Calculated properties

| Compound | Space group | System | Method | Remark | Result |
|---|---|---|---|---|---|
| Cr2B | I4/mcm | - | PBEsol+DMFT | - | highest long-lived on-site d-electron moment in the paramagnetic (PM) phase 0.224 μB; instantaneous d-shell moment (maximum over sites) 1.938 μB |
| tetragonal Ba₃Pd₄Zn₄ | #121 | gold-for-zinc substitution, 1 of 12 replaced | optB88-vdW | doubtful: it includes the strain energy of another functional's geometry | substitution energy E_sub -0.31 eV |
| orthorhombic IrTa | #51 | gold-for-iridium substitution (site 1 of 2), 1 of 12 replaced | r²SCAN | - | electronic DOS in a window of about ±0.4 eV centered on the Fermi energy 0.708 states/eV per atom |
| tetragonal BaGa(100) surface | #139 | 7.3 Å thick film | r²SCAN | - | electronic DOS in a window of about ±0.2 eV centered on the Fermi energy 0.967 states/eV per atom |
| orthorhombic RhSn₄ | #68 | - | HSE06 | doubtful: it includes the strain energy of another functional's geometry | formation enthalpy -0.31 eV per atom |
| Ti5In2Sb | I4/mmm | - | r²SCAN | - | electronic DOS in a window of about ±0.4 eV centered on the Fermi energy 0.845 states/eV per atom |
| Pt2Sn3 | R-3c | - | r²SCAN | - | a 6.830 Å; c-axis length 17.03 Å |
| tetragonal AlN₅Sc₄ | #87 | neutral nitrogen vacancy (next to 2 Al and 4 Sc), calculated in a cell of 30 atoms | r²SCAN | - | mean outward displacement of first-shell atoms from the defect site 0.080 Å; largest host-atom relaxation distance 0.152 Å |
| trigonal Ge₇Si₄Sn₅ | #156 | - | HSE06 | - | computed energy of the lowest unoccupied state relative to the highest occupied state 0.144 eV |
| orthorhombic HfO₈TiW₂ | #35 | - | r²SCAN | - | electronic DOS in a window of about ±0.4 eV centered on the Fermi energy 0.331 states/eV per atom |
| tetragonal La₂MoO₅ | #87 | niobium-for-molybdenum substitution, 1 of 4 replaced | r²SCAN | - | computed energy of the lowest unoccupied state relative to the highest occupied state 0.000 eV |
| Ca2Fe2Ge2N | C2/m | - | r2SCAN+rVV10 | - | electronic DOS in a window of about ±0.2 eV centered on the Fermi energy 0.448 states/eV per atom |